Crystal & Symmetry & Method & Average volume per atom [Å³/atom] \\
\hline
SnTiS4 & No. 12 & PBE+D3(BJ) & 20.5 \\